First-principles data

ZnAlGaO$_{4}$ (No. 74)
functional: WC
alloy formation enthalpy from the Fd$\bar{3}$m parent compounds ZnGa$_{2}$O$_{4}$ and ZnAl$_{2}$O$_{4}$: 7.449 meV/atom